1. α-cristobalite SiO2(101) with 4.9 single silanols per nm², band of the bend of OH bonded to Si (mixed with the Si-O stretch of OH bonded to Si; the 3rd highest in wavenumber of 3 such; one mode per cell) at the reacting site after the step O-H* + SiMe2(NMe2)2 → O-SiMe(NMe2)2* + CH4, 1.6 nm² cell: PBEsol (remark: not checked against measurements; the product may have lower forms) out-of-plane IR intensity per cell 3.7 km/mol
2. β-phase Si3N4 (10-10) surface with areal densities of 4.5 NH2/nm² and 4.5 NH/nm², band of the rock of NH2 bonded to Si (the higher in wavenumber of 2 such; one mode per cell) at the reacting site after the step N-H* + Hf(NMe2)4 → N-Hf(NMe2)3* + HNMe2, slab model with a cell area of 1.3 nm²: PBEsol (remark: not checked against measurements; the product may have lower forms) out-of-plane IR intensity per cell 0.2 km/mol
3. bare InAs(110), band of the umbrella of CH3 bonded to Si (3 modes per cell) at the reacting site after the step SiMe3(NMe2) → SiMe3* + NMe2*, slab model with a cell area of 1.6 nm²: rev-vdW-DF2 (remark: not checked against measurements; the product may have lower forms) out-of-plane IR intensity per cell 8.6 km/mol
4. a-InGaZnO4 (6.9 OH/nm²), band of the Si-H stretch of SiH2 bonded to N and O (the lower in wavenumber of 2 such; one mode per cell) at the reacting site before the step O-H* + O-SiH2(NEt2)* → (O)2SiH2* + HNEt2 (earlier: SiH2(NEt2)2 binds at O-H and loses NEt2 as HNEt2), slab model with a cell area of 1.2 nm²: PBEsol (remark: not checked against measurements; one small patch, and a learned potential made the glass; rough, from few k-points) IR intensity per cell summed over both in-plane directions 19 km/mol